First-principles data

| Crystal | Space group | Case | Method | Result |
|---|---|---|---|---|
| Hf3O2Zr3 | P321, No. 150 | 1 + 1 superlattice | revPBE | density of electronic states g(E) within roughly 0.4 eV on either side of the Fermi level 0.604 states/eV per atom |
| Co2RhRu | P3m1, No. 156 | - | GGA-PBEsol | density of electronic states g(E) within roughly 0.4 eV on either side of the Fermi level 1.125 states/eV per atom; near-E_F spin polarization -10.39 %; maximum local spin moment 1.624 Bohr magnetons |